DFT-r2SCAN gives chalcopyrite AgAlS<sub>2</sub> a maximum polar LO phonon wavenumber of 492 1/cm.
DFT-r2SCAN predicts that F12 Hf3 K2 O1 in R-3m, No. 166 (at T = 300 K) has a phonon thermal conductivity (κ<sub>ph</sub>) of 1.6 W/m-K, an isotopically pure lattice thermal conductivity of 1.6 W/m-K, a polycrystalline lattice thermal conductivity (100 nm grain size) of 1.4 W/m-K, a lattice thermal diffusivity (D<sub>lat</sub>) of 0.61 mm²/s, a C<sub>V</sub> per unit volume of 2.58 MJ/(m³ K) and a C<sub>v</sub>-weighted anharmonic phonon linewidth as % of frequency of 3.4.
r2SCAN and HSE06 predicts that Bi13O20 in I23 has a band center of the strongest IR absorption of 284 1/cm, an absolute infrared intensity of the most intense band of 8213 km/mol, a summed IR intensity ΣI_IR of 35026 km/mol and a maximum polar LO phonon wavenumber of 620 1/cm.
DFT-r2SCAN gives Ba3 O9 W2 in R-3c, No. 167 a single-axis rms displacement u<sub>rms</sub> (Ba, 298 K) of 0.106 Å, a single-axis rms displacement u<sub>rms</sub> (W, 298 K) of 0.088 Å and a single-axis rms displacement u<sub>rms</sub> (O, 298 K) of 0.109 Å.